methylated amorphous SiO2 with 2.8 Si-CH3/nm² and 1.4 OH/nm² (model of SiOCH), reaction OH* + HexSH → C6H13S* + H2O (HexSH = hexanethiol), 1.45 nm² cell / ωB97M-V//r2SCAN+rVV10 (remark: r2SCAN+rVV10 missed its lab check on barriers; one patch of a glass that a learned potential made; the slab may have a lower form) / Ea from the adsorbed state 1.86 eV / transition-state energy relative to the separated reactants 0.94 eV
Ge(100)-(2×1), with one Br on each dimer atom, etch step (*Ge)GeBr3 → *GeBr + GeBr2(g) (GeBr2 leaving; once the site has reacted with 2 Br2), 1.28 nm² cell / RPBE//r2SCAN+rVV10 (remark: r2SCAN+rVV10 missed its lab check on barriers; includes the strain of a crowded layer) / activation energy Ea 0.17 eV
bare Cu(111), reaction MoCl5 → MoCl5* (between the inhibitors) at a full inhibitor layer of butanethiol (bound by BuSH → C4H9S* + ½ H2; 6.1 per nm²), less one molecule per cell,, 1.48 nm² cell / r2SCAN+rVV10 (remark: not checked against measurements; the adsorbed precursor is ionized, so this holds only at about one per cell; the top may be a constrained point on the way into the layer) / Ea from the adsorbed state 0.24 eV
amorphous WO3 with 4.1 OH per nm² (a model of tungsten's native oxide), carrying the product of O-H* + MoO2Cl2 → O-MoO2Cl* + HCl, reaction MoO2Cl* + H2 → MoHOCl(OH)*, 1.46 nm² cell / rev-vdW-DF2//r2SCAN+rVV10 (remark: not checked against measurements; one patch of a glass that a learned potential made; the precursor's own reaction is doubtful) / Ea from the adsorbed state 1.78 eV / transition-state energy relative to the separated reactants 1.74 eV / reaction energy from the separated reactants to the adsorbed products 0.63 eV
bare m-ZrO2(-111), reaction Hf(NMe2)4 → Hf(NMe2)3* + NMe2* (dissociative adsorption), 1.33 nm² cell / ωB97M-V//r2SCAN+rVV10 (remark: r2SCAN+rVV10 missed its lab check on barriers; a higher saddle may lie on the way) / activation barrier from the adsorbed state 0.91 eV / transition-state energy relative to the separated reactants -3.20 eV / reverse activation energy 0.29 eV
Ru(0001), with a quarter layer of O in hcp hollows (2×2), reaction SiMe3(NMe2) → SiMe3* + NMe2* (SiMe3(NMe2) = (dimethylamino)trimethylsilane), 1.01 nm² cell / rev-vdW-DF2//r2SCAN+rVV10 (remark: r2SCAN+rVV10 missed its lab check on barriers; a higher saddle may lie on the way) / Ea from the adsorbed state 0.65 eV / transition-state energy relative to the separated reactants -0.25 eV
clean W(110), reaction [C2H5O]* + MoCl5 → Cl* + [C2H5O]MoCl4 at a full inhibitor layer of ethanol (bound by EtOH → C2H5O* + ½ H2; 6.7 per nm²), 1.48 nm² cell / rev-vdW-DF2//r2SCAN+rVV10 (remark: not checked against measurements; a lower path may exist; from a constrained structure, not a true saddle; the adsorbed precursor is ionized, so this holds only at about one per cell) / Ea from the adsorbed state 1.75 eV
β-Si3N4(0001) slab capped with 6.0 NH2/nm² and 6.0 NH/nm², etch step (*N)2(*NH)SnF + H2O(g) → (*N)2SnF(OH)···*NH2 (H2O adding across the Sn-N back bond (to *NH); Sn in place of the reacting Si atom), 1.50 nm² cell / RPBE//r2SCAN+rVV10 (remark: r2SCAN+rVV10 missed its lab check on barriers) / energy barrier from the adsorbed reactants to the transition state 0.61 eV / transition-state energy relative to the separated reactants 0.83 eV / reverse activation energy 1.01 eV / effective activation energy Ea,eff (greatest rise from any state to any later state) 0.83 eV
Si(111):F with one F per top Si, etch step (*Si)2SiF2 → the surface without it + SiF2(g) (SiF2 leaving; once the site has reacted with 1 F2), 1.15 nm² cell / RPBE//r2SCAN+rVV10 (remark: r2SCAN+rVV10 missed its lab check on barriers; a lower path may exist; an adsorbed atom starts beneath the surface) / reaction barrier 1.79 eV
clean Mo(110), reaction MoO2(acac)2 → MoO2(acac)2* (between the inhibitors; MoO2(acac)2 = bis(acetylacetonato)dioxomolybdenum) at a full inhibitor layer of bis(dimethylamino)dimethylsilane (bound by SiMe2(NMe2)2 → SiC6H17N2* + ½ H2; 2.0 per nm²), 1.54 nm² cell / optB88-vdW//r2SCAN+rVV10 (remark: not checked against measurements; the adsorbed precursor is ionized, so this holds only at about one per cell; the inhibitors move aside, over an unknown barrier; the top may be a constrained point on the way into the layer) / Ea from the adsorbed state 1.36 eV
otherwise clean Si(001)-2×1, reaction I* + H* → HI(g) (recombinative desorption) at the two atoms of one dimer (Si-I and Ge-H), 2.36 nm² cell / rev-vdW-DF2//r2SCAN+rVV10 (remark: r2SCAN+rVV10 missed its lab check on barriers; no saddle was found) / energy barrier 2.26 eV
amorphous HfO2 with 6.7 OH per nm², reaction HfCp(OMe)3 → Hf(C5H5)(OMe)2* + OMe* (HfCp(OMe)3 = (cyclopentadienyl)trimethoxohafnium), 1.19 nm² cell / optB88-vdW//r2SCAN+rVV10 (remark: r2SCAN+rVV10 missed its lab check on barriers; a lower path may exist; one patch of a glass that a learned potential made) / Ea from the adsorbed state 1.34 eV / transition-state energy relative to the separated reactants -1.32 eV
amorphous InGaZnO4 with 6.9 OH per nm², reaction O-H* + MoO2Cl2 → O-MoO2Cl* + HCl (first ligand exchange), 1.16 nm² cell / ωB97M-V//r2SCAN+rVV10 (remark: r2SCAN+rVV10 missed its lab check on barriers; one patch of a glass that a learned potential made) / activation barrier from the adsorbed state 0.97 eV / transition-state energy relative to the separated reactants -0.95 eV / reverse activation energy from the adsorbed products 0.34 eV / max(Ej − Ei) over all states i and later states j of the reaction path, including the desorbed state 0.97 eV
TiN(100) surface without adsorbates, reaction ZrCl4 → ZrCl3* + Cl* (dissociative adsorption), 1.16 nm² cell / rev-vdW-DF2//r2SCAN+rVV10 (remark: r2SCAN+rVV10 missed its lab check on barriers) / activation barrier from the adsorbed state 1.42 eV / transition-state energy relative to the separated reactants -1.97 eV / reverse activation energy 0.06 eV
amorphous MgAl2O4, reaction Mg-O + H2O → Mg-OH + H-O of one molecule with one Mg-O bond, at the bond with the lowest transition state found / r2SCAN+rVV10 (remark: barely checked against measurements; a learned potential made the glass; probably about 0.2 eV too low, to judge by coupled cluster on molecules; the search is unsure in glasses with a metal; the molecule may have easier ways to react) / ETS − E(lowest state of the molecule beside the bond) 0.02 eV
amorphous Ta2O5 (4.7 OH per nm²) that has undergone O-H* + MoF6 → O-MoF5* + HF, reaction MoF5* + H2 → MoHF4* + HF, 1.27 nm² cell / HSE06-D3(BJ)//r2SCAN+rVV10 (remark: not checked against measurements; a lower path may exist; one patch of a glass that a learned potential made; the precursor's own reaction is doubtful; the slab has a lower form) / Ea from the adsorbed state 1.46 eV / transition-state energy relative to the separated reactants 1.36 eV
anatase-TiO2 (101) surface without adsorbates, reaction HfCl4 → HfCl3* + Cl* (dissociative adsorption), 1.16 nm² cell / ωB97M-V//r2SCAN+rVV10 (remark: r2SCAN+rVV10 missed its lab check on barriers; a higher saddle may lie on the way) / activation barrier from the adsorbed state 1.04 eV / transition-state energy relative to the separated reactants -1.68 eV / reverse activation energy 0.25 eV
hydroxylated α-Al2O3(0001) surface (15.3 bridging OH nm⁻²), reaction O-H* + SiMe2(NMe2)2 → O-SiMe2(NMe2)* + HNMe2 (first ligand exchange), 1.37 nm² cell / rev-vdW-DF2//r2SCAN+rVV10 (remark: r2SCAN+rVV10 missed its lab check on barriers) / activation barrier from the adsorbed state 1.85 eV / transition-state energy relative to the separated reactants 1.12 eV / reverse activation energy from the adsorbed products 2.40 eV / max(Ej − Ei) over all states i and later states j of the reaction path, including the desorbed state 1.85 eV
hydrogen-terminated 4H-SiC (0001) with bilayer-height steps, reaction SiH3(g) + H* → SiH4(g) (abstraction by a radical) at a surface C atom at a step's edge, 2.62 nm² cell / rev-vdW-DF2//r2SCAN+rVV10 (remark: r2SCAN+rVV10 missed its lab check on barriers; a barrierless path may exist) / activation barrier from the adsorbed state 0.60 eV / transition-state energy relative to the separated reactants 0.36 eV / reverse activation energy from the adsorbed products 0.16 eV / max(Ej − Ei) over all states i and later states j of the reaction path, including the desorbed state 0.66 eV
hydroxylated MgO(111), with 13.1 bridging OH per nm², reaction O-H* + SiMe3(NMe2) → O-SiMe3* + HNMe2 (first ligand exchange), 0.91 nm² cell / ωB97M-V//r2SCAN+rVV10 (remark: r2SCAN+rVV10 missed its lab check on barriers; a lower path may exist; other bonds change too; the saddle covers only part of the step) / activation barrier from the adsorbed state 2.03 eV / transition-state energy relative to the separated reactants 1.39 eV / reverse activation energy from the adsorbed products 2.80 eV / max(Ej − Ei) over all states i and later states j of the reaction path, including the desorbed state 2.03 eV
clean strained Si(001)-(2×1), ε∥ = −1.5%, reaction In (adatom) + Si (top layer) → In (top layer) + Si (adatom) (an adatom's exchange into the top layer), 2.29 nm² cell / rev-vdW-DF2//r2SCAN+rVV10 (remark: not checked against measurements) / energy barrier 1.68 eV / reverse activation energy 0.67 eV
bare bixbyite In2O3(111), etch step F2(g) → F (on 1 In and 1 O) + F (on 2 In) (F2 breaking its F-F bond), 1.78 nm² cell / r2SCAN+rVV10 (remark: not checked against measurements; no saddle was found; the barrier from the intact adsorbed state is unknown) / activation energy relative to the start of the reaction path 0.00 eV
otherwise clean Si(001)-2×1 with one Sn atom substituted at the nearest equivalent top-layer site that is not bonded to the site, reaction H* + H* → H2(g) (recombinative desorption) at the two atoms of one dimer (Si-H and Si-H), 2.36 nm² cell / r2SCAN+rVV10 (remark: this method missed its lab check on barriers) / energy barrier 2.45 eV / reverse activation energy from the adsorbed products 0.49 eV
otherwise H-capped (2×2) GaN(0001) bearing adatoms of nitrogen, reaction NH2* + H* → NH3(g) (recombinative desorption) at an adatom and the nearest rest atom (N-H and Ga-NH2), 1.05 nm² cell / rev-vdW-DF2//r2SCAN+rVV10 (remark: r2SCAN+rVV10 missed its lab check on barriers) / energy barrier 1.70 eV / reverse activation energy from the adsorbed products 0.20 eV / max(Ej − Ei) over all states i and later states j of the reaction path, including the desorbed state 2.92 eV